First-principles data

With LDA (VWN)+SOC, we obtain for an ultrathin sheet of ZrSnSe₄ (under an in-plane biaxial strain of +1%) a theoretical band gap of 0.0 eV.
Calculations on AgZnGaS₃ (Cm) with r²SCANh yield a theoretical band gap of 1.9 eV.
With r²SCAN+D3(BJ), we obtain for 1T-platinum disulfide (P3̄m1) (+3% biaxial strain in (101̄0), no Poisson relaxation) a theoretical band gap of 0.7 eV. As measured, unstrained PtS2 (P-3m1) has a band gap of 0.95 eV.
Calculations on sodium octafluorotantalate (C2/c) (under 8 GPa pressure) with HSE06 yield a theoretical band gap of 6.8 eV.
With vdW-DF2, we obtain for Ag₂VGaO₄ (C2/m) a theoretical band gap of 0.0 eV.
Calculations on Sr4PBiS (I4mm) with HSEsol yield a theoretical band gap of 1.0 eV.
Calculations on aluminum arsenate (C2) with GGA-PBEsol yield a theoretical band gap of 1.5 eV.
With r²SCAN+SOC, we obtain for YTiAu6 (Pmm2) a theoretical band gap of 0.0 eV.
Calculations on wolframite-type indium tantalate (biaxially strained by +1% in the (010) plane) with r²SCAN yield a theoretical band gap of 4.1 eV.
Calculations on FePdNi (P6̄m2) with GGA-PBEsol yield a theoretical band gap of 0.0 eV.
With r²SCAN, we obtain for CoPtNi₂Si₅ (Imm2) (biaxially strained by +1.5% in the (001) plane) a theoretical band gap of 0.0 eV.
Calculations on A15 Cr₃Ge with r²SCAN yield a theoretical band gap of 0.0 eV. Experimentally, Cr3Ge (Pm-3n) has a band gap of 0 eV (A15, a metal, no gap).
With SCAN, we obtain for Al₄N₃P (Cm) a theoretical band gap of 0.8 eV.
Calculations on C₉H₈INO₂S (P1̄) (under 1.5 GPa pressure) with HSE06+D3(BJ) yield a theoretical band gap of 3.5 eV.
Calculations on Cs2RbScF6 (Fm-3m) with HSE06 yield a theoretical band gap of 8.7 eV.
With HISS, we obtain for Pb₂CdSnS₄ (R3̄m) (lattice fixed to that of Pb₂CdSnSe₄) a theoretical band gap of 1.2 eV.
Calculations on K₂MnCl₄Br₂ (I4/mmm) (+2.4% axial strain in the [001] direction) with DD-r²SCANH yield a theoretical band gap of 2.0 eV.
With OFR2, we obtain for Fe₃Pt (P4/mmm) a theoretical band gap of 0.0 eV.
Calculations on C₁₄H₃₀Cl₂N₄O₈ (P1) (under 2 GPa pressure) with r²SCAN-L yield a theoretical band gap of 4.7 eV.
Calculations on Sr2Zn2GeSn (P-6m2) with GGA-PBEsol yield a theoretical band gap of 0.0 eV.
With LDA (VWN), we obtain for La₂GeCl₂ (R3̄m) a theoretical band gap of 0.4 eV.
Calculations on K₂AgMnBr₆ (C2/m) (spin-restricted) with LDA yield a theoretical band gap of 0.0 eV.
With GW (G₀W₀@HSE06), we obtain for Ca₃Mg₂Li₂P₄ (P3̄m1) a theoretical band gap of 2.5 eV.
Calculations on In₂AlSbAs₂ (P3̄m1) with HSE06 yield a theoretical band gap of 0.0 eV.
Calculations on Rb2GeBr3Cl2I (P1) (Cm order with 40% unlike pairs) with HSE06 yield a theoretical band gap of 1.4 eV.
Calculations on CaLaNi4Ge4 (P4/mmm) with HSE06 yield a theoretical band gap of 0.0 eV.
Calculations on WSnS₄ (Cm) with HSE06 yield a theoretical band gap of 0.0 eV.
Calculations on CdZn₃S₃Se (Amm2) with GGA-PBEsol yield a theoretical band gap of 1.0 eV.
Calculations on NbRuFeIn (F4̄3m) with GGA-PBEsol yield a theoretical band gap of 0.0 eV.
With HISS, we obtain for AgGaS2 (P3m1) a theoretical band gap of 2.2 eV. Measurements on AgGaS2 (I-42d) find a band gap of 2.62 eV (298 K).
Calculations on FeCo₂Sn (P4/mmm) (biaxially strained by +0.8% in the (001) plane) with PBEsol+DMFT yield a theoretical band gap of 0.0 eV.
With HSE03+SOC, we obtain for TiRh₂Al₅ (Cm) (-0.8% axial strain in the [001] direction) a theoretical band gap of 0.0 eV.